- VCo3Ga2 (space group #123), (1 0 1) slab, 10.4 Å thick layer: LDA density of states within about 0.2 eV of the Fermi energy 0.751 states/eV per atom